Computed values

1. HfZr2TiSi4 in No. 25: PET-OMat-S (machine-learned potential) (remark: without LO-TO splitting) highest zone-center phonon 370 cm⁻¹
2. LiFeO2 in No. 160: MACE-MPA-0 (machine-learned potential) (remark: not the ground state; without LO-TO splitting) highest zone-center phonon 512 cm⁻¹